NbMo<sub>2</sub>Te<sub>6</sub> (space group C2/m, No. 12) | r2SCAN+rVV10 | DOS at the Fermi level (SOC included): 0.05 per eV per atom
SrAgAlSn<sub>2</sub> (space group I-4m2, No. 119) | DFT-r2SCAN | DOS at the Fermi level (SOC included): 0.29 per eV per atom
Hf8Pd3Cu (space group P4/mmm) | DFT-r2SCAN | DOS at the Fermi level (SOC included): 0.59 per eV per atom
Ti<sub>3</sub>NiIr<sub>2</sub>InAl<sub>2</sub> (space group Amm2, No. 38) | DFT-r2SCAN | DOS at the Fermi level (SOC included): 0.20 per eV per atom
PtAuZn (space group Amm2, No. 38) | DFT-r2SCAN | DOS at the Fermi level (SOC included): 0.19 per eV per atom
Na<sub>3</sub>Ce<sub>2</sub>ThS<sub>6</sub> (space group C2/m, No. 12) | DFT-r2SCAN | DOS at the Fermi level (SOC included): 0.54 per eV per atom
Y<sub>6</sub>Si<sub>2</sub>Te<sub>3</sub>Se (space group C2/m, No. 12) | r2SCAN+rVV10 | DOS at the Fermi level (SOC included): 0.35 per eV per atom
TaVGaC (space group P-6m2, No. 187) | DFT-r2SCAN | DOS at the Fermi level (SOC included): 0.38 per eV per atom
La<sub>5</sub>PtSb<sub>2</sub> (space group Pbam, No. 55) | r2SCAN+rVV10 | DOS at the Fermi level (SOC included): 0.72 per eV per atom
MgAuAl (space group Pnma, No. 62) | DFT-r2SCAN | DOS at the Fermi level (SOC included): 0.32 per eV per atom
Sc<sub>2</sub>PtIn (space group P4/mmm, No. 123) | DFT-r2SCAN | DOS at the Fermi level (SOC included): 0.70 per eV per atom
W<sub>2</sub>IrPt (space group Pmmm, No. 47) | DFT-r2SCAN | DOS at the Fermi level (SOC included): 0.55 per eV per atom | binding energy per atom relative to free atoms (SOC included): 6.92 eV atom⁻¹
NiAgAu4 (space group P4/mmm) | DFT-r2SCAN | DOS at the Fermi level (SOC included): 0.40 per eV per atom
Hf<sub>5</sub>Fe<sub>4</sub>Zn (space group P4/mmm, No. 123) | DFT-r2SCAN | DOS at the Fermi level (SOC included): 0.42 per eV per atom | binding energy per atom relative to free atoms (SOC included): 5.17 eV atom⁻¹
TaNb<sub>14</sub>Au (space group P4/mmm, No. 123) | DFT-r2SCAN | DOS at the Fermi level (SOC included): 0.91 per eV per atom
Ta<sub>2</sub>V<sub>2</sub>Mo<sub>3</sub> (space group C2/m, No. 12) | DFT-r2SCAN | DOS at the Fermi level (SOC included): 0.83 per eV per atom